Calculated properties

Ba3Sc4O9 in R-3, #148, (11-20) biaxial strain, ε = +1.5% | DFT (r2SCAN) | ε_s 30.8
CuInSe2 in I-42m, #121 | DFT (r2SCAN) | ε_s 10.2 [expt.: CuInSe2 (chalcopyrite, I-42d): static permittivity = 13.6 (300 K, capacitance)]